MgZnSe$_2$ (P$\bar{4}$m2), point defect P$_{Zn}$, atomically ordered alloy
functional: r2SCAN+rVV10
nearest-neighbour P–Se distance, charge state +3: 2.24 Å
Δr(P) from the lattice site, q = +3: 0.01 Å
nearest-neighbour P–Se distance, charge state -1: 2.45 Å
Δr(P) from the lattice site, q = -1: 0.97 Å
nearest-neighbour P–Se distance, charge state -2: 2.47 Å
Δr(P) from the lattice site, q = -2: 1.66 Å